[r2SCAN] indium gallium aluminum phosphide (In3GaAl2P6) [Pm], neutral point defect Va_P (site 2 of 6), cell size N_atoms = 24 (remark: doubtful): net spin moment of the cell = 0.334 μB, largest spin moment on one atom = 0.050 μB
[HSE06] La2AgAuGa4 intermetallic [Amm2]: longitudinal speed of sound in a polycrystal = 4.027 km/s, transverse speed of sound in a polycrystal = 2.318 km/s, elastic Debye temperature = 276.6 K
[PBEsol] BaMgAuAg intermetallic [R3m], (11-20) surface plane, 7.1-Å-thick slab: work function = 3.1 eV
[mBEEF] Mg4YPt5 intermetallic [P4/mmm], (101) surface plane, 9.8-Å-thick slab: density of states within about 0.2 eV of the Fermi level = 0.345 states/eV per atom